DFT results

## initially bare monoclinic WO3 (001) surface after exchanging 2.8 O nm⁻² for 2 Cl apiece, reaction O(surface) + Cl2(g) → 2 Cl(surface) + 1/2 O2(g), 1.08 nm² cell
HSE06//r2SCAN+rVV10 results
remark: not checked against measurements
mean ΔE_rxn from zero up to this coverage: 0.54 eV